Simulation summary

r²SCAN predicts that the (0 1 0) surface of Si15O8N14 in Pc has an ionisation energy of 6.71 eV.

r2SCAN+rVV10 gives the (0 1 0) surface of GaTeI in Pnma an ionisation energy of 5.98 eV.